According to TASK on r2SCAN geometries, tetragonal SnO2 (P42/mnm) with 4.17% of the Sn atoms replaced by V (1.1×10²¹ cm⁻³) (periodically repeated neutral dopants, lattice constants fixed at the undoped r2SCAN values, no SOC) (remark: not checked against measurements) has an average energy of the next-to-lowest minority-spin V d band within the conduction band, from the valence band edge of 4.18 eV, an onset of the second-lowest minority-spin V-d level in the conduction band above E_VBM of 3.99 eV, an E_top − E_VBM of the second-lowest minority-spin V d-derived level in the conduction band of 4.36 eV, an occupancy of the second-lowest spin-minority V d band inside the conduction band of 0.0 % and a vanadium fraction of the second-lowest minority-spin V d-derived level in the conduction band of 72 %.